[transition-state theory on rev-vdW-DF2//r2SCAN+rVV10] β-Si₃N₄(0001) slab capped with 6.0 NH₂/nm² and 6.0 NH/nm², etch step (*N)SnF3 + HCl(g) → *NH + SnClF3(g) (HCl breaking the last Sn-N back bond; once the site has reacted with 2 HF; Sn in place of the reacting Si atom; the site also has a dative bond to *NH; the site also has a dative bond to *NH2), computational cell spanning 1.50 nm² in the surface plane (remark: r2SCAN+rVV10 missed its lab check on barriers; a higher saddle may lie on the way; a proton is already shared or passed in the adsorbed state; the products lie above the transition state; the saddle covers only a later part of the step): log10 of the rate constant of crossing the barrier in s⁻¹ (from the adsorbed state, 25 °C) = -7.0, log10 of the rate constant of crossing the barrier in s⁻¹ (from the adsorbed state, 250 °C) = 1.5, log10 of the rate constant of crossing the barrier in s⁻¹ (from the adsorbed state, 600 °C) = 6.1
[transition-state theory on HSE06-D3(BJ)//r2SCAN+rVV10] α-cristobalite SiO2(101) with 4.9 single silanols per nm², etch step (*O)2SiF2 + HF(g) + NH3(g) → (*O)SiF3 + *OH + NH3(g) (HF breaking the Si-O back bond, with NH3 as the proton's relay; once the site has reacted with 1 HF), 1.63 nm² cell (remark: r2SCAN+rVV10 missed its lab check on barriers; a higher saddle may lie on the way; the products lie above the transition state): log10 of the rate constant of crossing the barrier in s⁻¹ (from the adsorbed state, 25 °C) = 2.7, log10 of the rate constant of crossing the barrier in s⁻¹ (from the adsorbed state, 250 °C) = 7.2, log10 of the rate constant of crossing the barrier in s⁻¹ (from the adsorbed state, 600 °C) = 9.6
[transition-state theory on rev-vdW-DF2//r2SCAN+rVV10] pristine Pt(111) surface, reaction F* + SiMe3* → SiMe3F (ligand's removal by a reducing agent's fragment; following SiMe3F → SiMe3* + F*; the grafted Si is bonded to one Pt of the surface), cell cross-section 1.07 nm² parallel to the surface (remark: not checked against measurements; its electronic state is in doubt): log10 of the rate constant of crossing the barrier in s⁻¹ (100 °C) = 7.6, log10 of the rate constant of crossing the barrier in s⁻¹ (200 °C) = 8.7, log10 of the rate constant of crossing the barrier in s⁻¹ (300 °C) = 9.5, log10 of the rate constant of crossing the barrier in s⁻¹ (400 °C) = 10.0
[transition-state theory on HSE06-D3(BJ)//r2SCAN+rVV10] clean Si(001)-(2×1) surface, reaction SiH3Cl(g) → SiH2Cl* + H* (dissociative adsorption) at neighbouring atoms of two dimers in one row (bare Ge and bare Ge), cell cross-section 2.36 nm² parallel to the surface (remark: r2SCAN+rVV10 missed its lab check on barriers; a state with two lone dangling bonds may have a lower, spin-polarized form): log10 of the rate constant of crossing the barrier in s⁻¹ (from the adsorbed state, 400 °C) = 6.5, log10 of the rate constant of crossing the barrier in s⁻¹ (from the adsorbed state, 600 °C) = 7.6
[transition-state theory on RPBE//r2SCAN+rVV10] bare Cu(111), reaction ZnEt* → Zn* + Et* (further dissociation; following ZnEt2 → ZnEt* + Et*; the grafted Zn is bonded to three Cu of the surface), 0.88 nm² cell (remark: not checked against measurements; other bonds change too): log10 of the rate constant of crossing the barrier in s⁻¹ (100 °C) = -5.2, log10 of the rate constant of crossing the barrier in s⁻¹ (200 °C) = -1.5, log10 of the rate constant of crossing the barrier in s⁻¹ (300 °C) = 0.9, log10 of the rate constant of crossing the barrier in s⁻¹ (400 °C) = 2.6
[transition-state theory on RPBE//r2SCAN+rVV10] otherwise clean Ge(001)-2×1, reaction SiH2Cl* → SiHCl* + H* (decomposition of an adsorbed fragment; the group's H moves to a surface Ge atom that is bonded to its site, and its Si atom bonds to a surface Ge atom that is bonded to its site) at neighbouring atoms of two dimers in one row (Ge-SiH2Cl and Ge-Cl), 2.56 nm² cell (remark: r2SCAN+rVV10 missed its lab check on barriers; a state with two lone dangling bonds may have a lower, spin-polarized form; the reference surface relaxed to a lower form): log10 of the rate constant of crossing the barrier in s⁻¹ (300 °C) = 6.1, log10 of the rate constant of crossing the barrier in s⁻¹ (400 °C) = 7.1, log10 of the rate constant of crossing the barrier in s⁻¹ (500 °C) = 7.8
[transition-state theory on HSE06-D3(BJ)//r2SCAN+rVV10] H:Si(001)-2×1, reaction GeH3SiH3(g) + H* → GeH3* + SiH4(g) (exchange with a surface group; the molecule's Ge atom gives one of its own H atoms to the leaving group, and takes the surface's) at a surface Si atom, calculated in a cell of 2.36 square nanometers (remark: not checked against measurements): log10 of the rate constant of crossing the barrier in s⁻¹ (from the adsorbed state, 800 °C) = 5.5, log10 of the rate constant of crossing the barrier in s⁻¹ (from the adsorbed state, 1000 °C) = 6.7
[transition-state theory on rev-vdW-DF2//r2SCAN+rVV10] fluorinated (111)-oriented slab of bixbyite In₂O₃ with 3.4 × 10¹⁴ fluorine atoms per cm², ligand transfer F* + Zn(CH3)2 → CH3* + ZnF(CH3), which hands CH3 to a top In atom (originally bonded to 3 O and 3 F), simulation cell with a 1.78 nm² cross-section parallel to the surface (remark: r2SCAN+rVV10 missed its lab check on barriers; a higher saddle may lie on the way; the barrier may be largely the molecule's release from another site; the products lie above the transition state; the reagent may bind far more strongly at the surface's O): log10 of the rate constant of crossing the barrier in s⁻¹ (from the adsorbed state, 150 °C) = 0.7, log10 of the rate constant of crossing the barrier in s⁻¹ (from the adsorbed state, 250 °C) = 3.0, log10 of the rate constant of crossing the barrier in s⁻¹ (from the adsorbed state, 350 °C) = 4.5
[transition-state theory on rev-vdW-DF2//r2SCAN+rVV10] δ-ZnCl2(100), ligand transfer Cl* + Zn(C2H5)2 → C2H5* + ZnCl(C2H5), which hands C2H5 to a top Zn atom (originally bonded to 4 Cl), 1.82 nm² cell (remark: r2SCAN+rVV10 missed its lab check on barriers; a lower path may exist; the products lie above the transition state; the saddle may be that of another motion): log10 of the rate constant of crossing the barrier in s⁻¹ (from the adsorbed state, 150 °C) = 3.8, log10 of the rate constant of crossing the barrier in s⁻¹ (from the adsorbed state, 250 °C) = 5.3, log10 of the rate constant of crossing the barrier in s⁻¹ (from the adsorbed state, 350 °C) = 6.4
[transition-state theory on rev-vdW-DF2//r2SCAN+rVV10] pristine Ta(110) surface, reaction ZnEt* → Zn* + Et* (further dissociation; following ZnEt2 → ZnEt* + Et*; the grafted Zn is bonded to three Ta of the surface), cell cross-section 1.23 nm² parallel to the surface (remark: not checked against measurements): log10 of the rate constant of crossing the barrier in s⁻¹ (100 °C) = 7.0, log10 of the rate constant of crossing the barrier in s⁻¹ (200 °C) = 8.1, log10 of the rate constant of crossing the barrier in s⁻¹ (300 °C) = 8.8, log10 of the rate constant of crossing the barrier in s⁻¹ (400 °C) = 9.3